Simulation summary

When tetragonal GaCd$_2$AgSe$_4$ (space group I$\bar{4}$2m) is calculated with vdW-DF3-opt2, the volume is 27 Å³/atom.